NiSnP2S6 (R3, #146) / r2SCAN+rVV10 / density: 3.34 g/cm3 / energy relative to the most stable decomposition products: 77 meV atom⁻¹ / atomization energy per atom: 3.74 eV per atom
MgTcSi62 (R3m, #160) / r2SCANh / density: 2.43 g/cm3 / energy relative to the most stable decomposition products: 87 meV atom⁻¹
ZrBi2 (Pnma, #62) / r²SCAN / density: 10.44 g/cm3 / energy relative to the most stable decomposition products: 31 meV atom⁻¹ / electronic density of states at the Fermi level N(E_F): 0.21 per eV per atom
Zr9C2N4 (P-3c1, #165) / r²SCAN / density: 6.75 g/cm3 / energy relative to the most stable decomposition products: 103 meV atom⁻¹ / atomization energy per atom: 7.00 eV per atom / electronic density of states at the Fermi level N(E_F): 0.72 per eV per atom